Simulation summary

We ran r²SCAN+U on orthorhombic YFO (space group No. 62) (at T = 600 K) and found that its frequency below which heat is carried in 100 nm grains (50%) is 80 cm-1 and its frequency below which heat is carried in 100 nm grains (90%) is 343 cm-1.
When holes in the valence band of InLaSe2 (space group No. 38) is calculated with HSE06 + SOC, the Seebeck coefficient at 900 K (doping 1e+18 per cm³) is 56 μV/K, the Seebeck coefficient at 900 K (doping 1e+19 per cm³) is 163 μV/K and the Seebeck coefficient at 900 K (doping 1e+20 per cm³) is 173 μV/K.
When holes in BaSrHfSnO6 (space group F-43m) is calculated with HSE06 + SOC, the Seebeck coefficient at 300 K (doping 1e+18 per cm³) is 729 μV/K, the Seebeck coefficient at 300 K (doping 1e+19 per cm³) is 531 μV/K, the Seebeck coefficient at 300 K (doping 1e+20 per cm³) is 335 μV/K and the Seebeck coefficient at 300 K (doping 1e+21 per cm³) is 152 μV/K.
When Ba2O6TeTi (space group No. 146) is calculated with r2SCAN, the highest phonon frequency is 794 cm-1, the highest longitudinal phonon frequency at gamma is 794 cm-1, the mean phonon frequency is 273 cm-1, the Debye temperature of the mean phonon frequency is 523 K, the widest phonon gap is 44 cm-1 and the zero point energy is 50.7 meV/atom.
When InB4O7 (space group Pmn21) is calculated with r²SCAN and HSE06 (remark: signs depend on the cell's orientation), the piezoelectric strain coefficient (d15) is 5.7 pC/N, the piezoelectric strain coefficient (d24) is 19.7 pC/N, the piezoelectric strain coefficient (d31) is 2.0 pC/N, the piezoelectric strain coefficient (d32) is 3.3 pC/N and the piezoelectric strain coefficient (d33) is 0.7 pC/N.
We ran r2SCAN on CaCoSi (space group No. 129) and found that its plasma energy is 3.8 eV, its root mean square Fermi speed is 0.49 ×10⁶ m/s, its coupling weighted logarithmic mean phonon energy is 15 meV, its coupling weighted root mean square phonon energy is 25 meV, its lambda times mean square phonon energy is 170 meV² and its phonon energy below which half of lambda lies is 20 meV.
When AlO6RuSr2 (space group No. 225) is calculated with HSE06, the electronic permittivity is 5.17, the refractive index is 2.27, the birefringence is 0.000, the reflectance below the gap is 0.151 and the electronic polarisability is 15.8 Å³ per formula unit.
We ran r2SCAN on Ca2S3Sr (space group No. 71) (at T = 600 K) and found that its lattice thermal conductivity within one 100 nm grain (a) is 3.4 W/(m K), its lattice thermal conductivity within one 100 nm grain (b) is 3.2 W/(m K) and its lattice thermal conductivity within one 100 nm grain (c) is 2.5 W/(m K).